{"compound": "Rh", "space_group": "Fm-3m, No. 225", "system": "H interstitial at the 60° 1/2⟨110⟩ dislocation, b = 1/2⟨110⟩, ξ ∥ ⟨110⟩, (111) glide plane, defect repeated periodically every 8.0 Å along the line", "method": "r2SCAN on PBEsol geometries", "remark": "this method missed its lab check in other metals", "segregation energy to the dislocation, sign chosen so that positive means attraction [eV]": 0.24}
{"compound": "Si", "space_group": "Fd-3m, No. 227", "system": "B_i at the 90° Shockley partial, Burgers vector 1/6⟨112⟩, line along ⟨110⟩, glide plane (111), core structure: glide set, with the double-period reconstruction, one defect per 15.4 Å of line", "method": "HSE06 on r2SCAN geometries", "remark": "the same calculation in r2SCAN missed its lab check; the core shifts or is rebuilt, so it depends on the defects' spacing", "defect–dislocation binding energy at E_F = E_V + 0.09 eV, positive for attraction [eV]": 1.49, "defect–dislocation binding energy at E_F = E_V + 0.97 eV, positive for attraction [eV]": 2.39}
{"compound": "GaP", "space_group": "F-43m, No. 216", "system": "substitutional Zn on the Ga site at the Ga-core 90° Shockley partial, Burgers vector 1/6⟨112⟩, line along ⟨110⟩, glide plane (111), core structure: glide set, with the double-period reconstruction, one defect per 15.4 Å of line", "method": "r²SCAN", "remark": "this method missed its lab check in Si; includes the potential of a charged line, which depends on the cell", "binding energy to the dislocation in charge state -1 (positive = attractive) [eV]": -0.08}
{"compound": "GaAs", "space_group": "F-43m, No. 216", "system": "As-site C impurity at the Lomer edge dislocation with Ga core, Burgers vector 1/2⟨110⟩, line along ⟨110⟩, glide plane (001), core structure: 5/7 ring, one defect per 16.0 Å of line", "method": "HSE06 on r2SCAN geometries", "remark": "the same calculation in r2SCAN missed its lab check in Si; includes the potential of a charged line, which depends on the cell; the crystal between the cell's cores is strongly sheared", "binding energy to the dislocation in charge state -1 (positive = attractive) [eV]": 0.42}
{"compound": "GaN", "space_group": "P63mc", "system": "interstitial Li at the threading mixed (a+c) dislocation, Burgers vector 1/3⟨11-23⟩, line along [0001], glide plane (1-100), lowest core structure found, one defect per 10.4 Å of line", "method": "HSE06 on r2SCAN geometries", "remark": "the same calculation in r2SCAN missed its lab check in Si; may not be converged with the cell's size", "binding energy to the dislocation in charge state +1 (positive = attractive) [eV]": 1.68}
{"compound": "SiC", "space_group": "P63mc, No. 186", "system": "tin on the silicon sublattice at the Si core of a basal 30° Shockley partial, 4H polytype, Burgers vector 1/3⟨1-100⟩, line along ⟨11-20⟩, glide plane (0001), core structure: glide set, with its core atoms paired along the line, one defect per 12.3 Å of line", "method": "HSE06 on r2SCAN geometries", "remark": "the same calculation in r2SCAN missed its lab check in Si", "defect–dislocation binding energy at E_F = E_V + 0.72 eV, positive for attraction [eV]": 0.60, "defect–dislocation binding energy at E_F = E_V + 2.96 eV, positive for attraction [eV]": 0.60}
{"compound": "Mo", "space_group": "Im-3m, No. 229", "system": "Si replacing Mo at a ⟨100⟩ dislocation of edge character, slip vector ⟨100⟩ on (011), line sense along ⟨011⟩, one defect per 8.9 Å of dislocation length", "method": "r2SCAN on PBEsol geometries", "remark": "this method missed its lab check in other metals", "segregation energy to the dislocation, sign chosen so that positive means attraction [eV]": 1.88}
{"compound": "Ir", "space_group": "Fm-3m, No. 225", "system": "carbon interstitial at an edge dislocation with Burgers vector b = 1/2⟨110⟩, b = 1/2⟨110⟩, ξ ∥ ⟨112⟩, (111) glide plane, defect repeated periodically every 9.4 Å along the line", "method": "GGA-PBEsol", "remark": "the same calculation in r2SCAN missed its lab check in other metals", "segregation energy to the dislocation, sign chosen so that positive means attraction [eV]": 1.61}
{"compound": "Cu", "space_group": "Fm-3m, No. 225", "system": "substitutional Ru (Cu site) at the 1/2⟨110⟩ dislocation of 60° character, b = 1/2⟨110⟩, ξ ∥ ⟨110⟩, (111) glide plane, defect repeated periodically every 7.6 Å along the line", "method": "r2SCAN on PBEsol geometries", "remark": "this method missed its lab check", "segregation energy to the dislocation, sign chosen so that positive means attraction [eV]": 0.07}
{"compound": "Ge", "space_group": "Fd-3m, No. 227", "system": "N_i at the 30° Shockley partial, Burgers vector 1/6⟨112⟩, line along ⟨110⟩, glide plane (111), core structure: glide set, with its core atoms paired along the line, one defect per 16.1 Å of line", "method": "r²SCAN", "remark": "this method missed its lab check in Si", "binding energy to the dislocation in charge state -1 (positive = attractive) [eV]": 1.59}
{"compound": "Ta", "space_group": "Im-3m", "system": "Ti on Ta's site at the 1/2⟨111⟩ edge dislocation, Burgers vector 1/2⟨111⟩, line along ⟨112⟩, glide plane (110), one defect per 8.0 Å of line", "method": "GGA-PBEsol", "remark": "the same calculation in r2SCAN missed its lab check", "segregation energy to the dislocation, sign chosen so that positive means attraction [eV]": 0.35}
{"compound": "W", "space_group": "Im-3m, No. 229", "system": "Mg_W at the 1/2⟨111⟩ edge dislocation, b = 1/2⟨111⟩, ξ ∥ ⟨112⟩, (110) glide plane, defect repeated periodically every 7.7 Å along the line", "method": "RPBE on PBEsol geometries", "remark": "the same calculation in r2SCAN missed its lab check", "segregation energy to the dislocation, sign chosen so that positive means attraction [eV]": 0.92}
{"compound": "Al", "space_group": "Fm-3m, No. 225", "system": "In_Al at the 1/2⟨110⟩ edge dislocation, b = 1/2⟨110⟩, ξ ∥ ⟨112⟩, (111) glide plane, defect repeated periodically every 9.8 Å along the line", "method": "RPBE on PBEsol geometries", "remark": "the same calculation in r2SCAN missed its lab check", "segregation energy to the dislocation, sign chosen so that positive means attraction [eV]": 0.41}
{"compound": "AlN", "space_group": "P63mc", "system": "Si on Al's site at the threading mixed (a+c) dislocation, Burgers vector 1/3⟨11-23⟩, line along [0001], glide plane (1-100), lowest core structure found, one defect per 10.0 Å of line", "method": "HSE06 on r2SCAN geometries", "remark": "the same calculation in r2SCAN missed its lab check in Si; may not be converged with the cell's size", "defect–dislocation binding energy at E_F = E_V + 1.35 eV, positive for attraction [eV]": 0.62, "defect–dislocation binding energy at E_F = E_V + 4.15 eV, positive for attraction [eV]": 1.88}
{"compound": "Ni", "space_group": "Fm-3m, No. 225", "system": "carbon interstitial at an edge dislocation with Burgers vector b = 1/2⟨110⟩, b = 1/2⟨110⟩, ξ ∥ ⟨112⟩, (111) glide plane, defect repeated periodically every 8.7 Å along the line", "method": "RPBE", "remark": "the same calculation in r2SCAN missed its lab check", "segregation energy to the dislocation, sign chosen so that positive means attraction [eV]": 0.44}